Simulation summary

| Crystal | Space group | Case | Functional | Remark | Substitution energy E_sub [eV] |
|---|---|---|---|---|---|
| Co2NiSi6 | P-3m1 | Ga substituting for Si (next to 4 Co), 1 in 24 | SevenNet-0 (machine-learned potential) | - | 0.12 |
| rhombohedral Ta4ZrC5 | R-3m, No. 166 | Hf(Zr) center, 1/4 substitution | revTPSS | doubtful: it includes the strain energy of another functional's geometry | -0.20 |
| tetragonal CaSrF4 | P4/mmm, No. 123 | Y(Ca) center, 1/4 substitution | PET-OMat-S (machine-learned potential) | - | 1.73 |
| InGa2P3 | P3m1 | Zn substituting for Ga (site 1 of 2), 1 in 8 | WC | doubtful: it includes the strain energy of another functional's geometry | 0.79 |
| monoclinic ZnAg2SiO4 | Pc, No. 7 | Ge(Si) center, 1/4 substitution | optB88-vdW | doubtful: it includes the strain energy of another functional's geometry | 3.69 |
| trigonal Ge3As4 | P31c, No. 159 | O(As) center (site 2 of 4), 1/16 substitution | SevenNet-l3i5 (machine-learned potential) | - | -1.50 |
| trigonal GaScYN3 | P3m1, No. 156 | Pb(Ga) center, 1/4 substitution | MACE-MPA-0 (machine-learned potential) | - | 3.02 |
| boron nitride | - | Zn-on-B substitution in a sheet, in-plane ε_xx = ε_yy = +1.6%, 1/16 substitution | DFT-LDA | doubtful: it includes the strain energy of another functional's geometry | 6.40 |
| orthorhombic AlSc2N3 | Immm, No. 71 | Sn(Sc) center, 1/10 substitution | DFT (PBE) | - | 5.21 |
| trigonal Sn3SeTe2 | P-3m1, No. 164 | Sb(Se) center, -0.75% biaxial strain in the (0001) plane (cubic {111}), 1 in 4 substituted | PET-OMat-S (machine-learned potential) | - | 1.03 |
| orthorhombic Mo3WS8 | Pmm2, No. 25 | P(S) center (site 3 of 4), 1/16 substitution | r2SCAN+D3(BJ)-ATM+SOC | doubtful: it includes the strain energy of another functional's geometry | 1.93 |
| orthorhombic YC2 | Immm, No. 71 | Ca(Y) center, +1% (100) epitaxial strain, dopant fraction 1/8 | PET-OMat-S (machine-learned potential) | - | 0.72 |
| trigonal Mg3SSeTe | P3m1, No. 156 | Cd(Mg) center (next to 1 S and 3 Se), 1/12 substitution | SCAN | doubtful: it includes the strain energy of another functional's geometry | 1.55 |
| cubic Y2O3 | Ia-3, No. 206 | Sc(Y) center (site 2 of 2), 1/16 substitution | DFT (PBE) | - | 0.32 |
| ilmenite-type LiAsO3 | R-3 | N substituting for O, 1 in 24 | SevenNet-l3i5 (machine-learned potential) | - | 4.39 |
| triclinic Ti2FeP2Cl2 | P1, No. 1 | Se(P) center (4-fold site), 1/8 substitution | DFT (PBEsol) | doubtful: the cells may be in different spin or electronic states, so their differences needn't come from the stated change | -0.60 |
| hexagonal Hf2N2S | P63/mmc, No. 194 | Si(N) center, 1/12 substitution | DFT (PBE) | doubtful | 6.84 |
| TiN | P63/mmc | C substituting for N, 1 in 18 | SevenNet-0 (machine-learned potential) | - | 1.70 |
| tetragonal NbCu3Se4 | P-42m, No. 111 | Ta(Nb) center, 1 in every 4, with -3% equibiaxial strain parallel to (001) in the ordered crystal's frame | rev-vdW-DF2 | doubtful: it includes the strain energy of another functional's geometry | 0.00 |
| hexagonal WSSe | P-6m2, No. 187 | Bi(W) center (next to 6 S), 1/8 substitution | r2SCAN+rVV10 | doubtful: it includes the strain energy of another functional's geometry | 5.47 |
| tetragonal SnHf2SiO8 | I-4m2, No. 119 | Ga(Si) center, 1/4 substitution | DFT (PBEsol) | doubtful: it includes the strain energy of another functional's geometry | 5.47 |
| kotoite-type Mg3B2O6 | - | In(Mg) center (site 2 of 2), 1/12 substitution | PET-OMat-S (machine-learned potential) | - | 4.39 |
| wurtzite AlAs | P63mc, No. 186 | Se(As) center, 1/18 substitution | DFT-LDA | doubtful | 0.47 |
| tetragonal TlPt5Si | P4/mmm, No. 123 | Pb(Tl) center, 1 in every 4, with +2.25% equibiaxial strain parallel to (001) in the ordered crystal's frame | revTPSS | doubtful: it includes the strain energy of another functional's geometry | -0.48 |
| In2GaAlSb4 | P-4m2 | Mg substituting for Ga, 1 in 4 | r2SCAN meta-GGA | - | 0.07 |
| cubic Mg3CTe | Pm-3m, No. 221 | Se(Te) center, 1/8 substitution | vdW-DF-cx | doubtful: it includes the strain energy of another functional's geometry | -0.67 |
| Li2ZrWO6 | R3 | Mo substituting for W, 1 in 4 | DFT (PBEsol) | - | 0.95 |
| layered hexagonal AlN | - | S(N) center, 1/24 substitution | DFT-LDA | doubtful: it includes the strain energy of another functional's geometry | 5.84 |
| beta-Ge3N4 | - | In(Ge) center, 1/12 substitution | PET-OMat-S (machine-learned potential) | - | 2.35 |
| orthorhombic Al6WNb | Cmmm, No. 65 | Zn(Al) center (site 1 of 3), 1/24 substitution | PBE+rVV10L | doubtful: it includes the strain energy of another functional's geometry | -0.18 |
| tetragonal Ni3CoSi8 | P4/mmm, No. 123 | Fe(Ni) center (site 1 of 2), 1/12 substitution | MACE-MPA-0 (machine-learned potential) | - | -0.10 |
| B1 ZnO | - | Li(Zn) center, 1/16 substitution | PET-OMat-S (machine-learned potential) | - | -0.88 |